## zinc-blende ZnS(110), with one H2S for each top Zn, a third of them split into SH and H, surface S atom (bonded to H and Zn; accepting an H bond from N, donating an H bond to S; 0.3 Å above the adsorbate-free surface's top heavy atom) beside reacted HNMe2 (turned into C2H8N (with H from the slab, with no bond to the surface)), coverage 0.82 per nm²
r2SCAN+rVV10 results
remark: the surface is metastable, as it has a lower form; other products may be lower
bond length d(S-H): 1.35 Å
bond length d(S-Zn): 2.29 Å
H···A contact length of the donated hydrogen bond (A = S): 2.66 Å
H···A distance as acceptor A in N–H···A: 1.99 Å